{"formula": "rhombohedral NaICl6", "sg": "R-3", "xc": "r²SCAN", "Debye temperature ΘD from the average sound velocity [K]": 173.6}
{"formula": "BaMgAg2", "sg": "R-3m", "xc": "AM05", "Debye temperature ΘD from the average sound velocity [K]": 205.1}
{"formula": "tetragonal TiZn2Ga", "sg": "P4/mmm", "xc": "vdW-DF2", "Debye temperature ΘD from the average sound velocity [K]": 358.1}
{"formula": "Mg2SnSiN4", "sg": "I-4", "xc": "r²SCAN", "Debye temperature ΘD from the average sound velocity [K]": 637.9}
{"formula": "monoclinic CsRbH4P2", "sg": "Pm", "xc": "PBEsol", "Debye temperature ΘD from the average sound velocity [K]": 165.9}
{"formula": "trigonal ScAgS2", "sg": "P-3m1", "xc": "LDA", "Debye temperature ΘD from the average sound velocity [K]": 304.7}
{"formula": "La2SSe2", "sg": "Immm", "xc": "PBEsol", "Debye temperature ΘD from the average sound velocity [K]": 176.3}
{"formula": "tetragonal Rb2HgSiSe4", "sg": "I-42m", "xc": "HISS", "Debye temperature ΘD from the average sound velocity [K]": 154.7}
{"formula": "trigonal SrPbS2O8", "sg": "P-3m1", "xc": "PBEsol", "Debye temperature ΘD from the average sound velocity [K]": 261.1}
{"formula": "monoclinic ordered Cs0.5K0.5O", "sg": "C2/c", "xc": "PBEsol", "Debye temperature ΘD from the average sound velocity [K]": 186.8}
{"formula": "orthorhombic Ag2SnS2Te", "sg": "Cmc21", "xc": "SevenNet-0+D3(BJ) (machine-learned potential)", "Debye temperature ΘD from the average sound velocity [K]": 100.6}
{"formula": "tetragonal ordered ZnS0.4Te0.6", "sg": "I-4m2", "xc": "PBEsol", "Debye temperature ΘD from the average sound velocity [K]": 258.5}
{"formula": "trigonal ordered In0.5Al0.5Sb", "sg": "P3m1", "xc": "PBEsol", "Debye temperature ΘD from the average sound velocity [K]": 229.6}
{"formula": "orthorhombic SnGe2N4", "sg": "Imma", "xc": "PET-OMat-S (machine-learned potential)", "Debye temperature ΘD from the average sound velocity [K]": 655.9}
{"formula": "monoclinic Y3LuSb2Te2", "sg": "Cm", "xc": "PET-OMAD-S (machine-learned potential)", "Debye temperature ΘD from the average sound velocity [K]": 202.4}
{"formula": "BeZnSnSiP4", "sg": "I-4", "xc": "PBEsol", "Debye temperature ΘD from the average sound velocity [K]": 457.0}
{"formula": "rhombohedral SrIrCuZn", "sg": "R3m", "xc": "HSE06", "Debye temperature ΘD from the average sound velocity [K]": 226.5}
{"formula": "orthorhombic Ti2Si3C5", "sg": "Imm2", "xc": "r²SCAN", "Debye temperature ΘD from the average sound velocity [K]": 804.1}
{"formula": "monoclinic KNaIn2I2Br2", "sg": "P2/m", "xc": "PET-OMAD-S (machine-learned potential)", "Debye temperature ΘD from the average sound velocity [K]": 132.1}
{"formula": "tetragonal K2TeCl4", "sg": "I4/mmm", "xc": "BEEF-vdW", "Debye temperature ΘD from the average sound velocity [K]": 158.8}
{"formula": "rhombohedral Sc2SbTe", "sg": "R-3m", "xc": "HSE06", "Debye temperature ΘD from the average sound velocity [K]": 304.4}
{"formula": "orthorhombic HfZr2TiO8", "sg": "Cmmm", "xc": "r²SCAN", "Debye temperature ΘD from the average sound velocity [K]": 602.8}
{"formula": "tetragonal BeHg2MgTe4", "sg": "I-4", "xc": "PBEsol", "Debye temperature ΘD from the average sound velocity [K]": 174.8}
{"formula": "orthorhombic Ru2PtCuAl4", "sg": "C222", "xc": "PBEsol", "Debye temperature ΘD from the average sound velocity [K]": 405.7}
{"formula": "monoclinic ScInAu2O6", "sg": "P2/m", "xc": "PBEsol", "Debye temperature ΘD from the average sound velocity [K]": 353.0}
{"formula": "CaGa2SiP2N2", "sg": "Fmm2", "xc": "SevenNet-0 (machine-learned potential)", "Debye temperature ΘD from the average sound velocity [K]": 353.5}
{"formula": "orthorhombic Ta6Cu3Ag", "sg": "Amm2", "xc": "PBEsol", "Debye temperature ΘD from the average sound velocity [K]": 293.6}
{"formula": "MgZr3Pt2AuAl2", "sg": "Amm2", "xc": "PBEsol", "Debye temperature ΘD from the average sound velocity [K]": 319.6}
{"formula": "monoclinic RhCuTe4", "sg": "P2/m", "xc": "HSE06", "Debye temperature ΘD from the average sound velocity [K]": 216.2}
{"formula": "tetragonal ordered Ti0.5Zr0.5Cu", "sg": "P4mm", "xc": "HSE06", "Debye temperature ΘD from the average sound velocity [K]": 388.0}
{"formula": "W2IrNi", "sg": "P4/mmm", "xc": "PBEsol", "Debye temperature ΘD from the average sound velocity [K]": 398.1}
{"formula": "orthorhombic SrScPO", "sg": "Pmc21", "xc": "SG4", "Debye temperature ΘD from the average sound velocity [K]": 226.3}